DFT (r2SCAN) gives MgBa3O4 (space group P6_3/mmc, #194) (remark: doubtful: the cell and its end members may not have kept one structure) an energy of mixing from BaO and MgO in the P63/mmc structure of 357.3 meV/atom. DFT (r2SCAN) gives Mg7BaO8 (space group P-6m2, #187) (remark: doubtful: the cell and its end members may not have kept one structure) an energy of mixing from BaO and MgO in the P63/mmc structure of 263.6 meV/atom.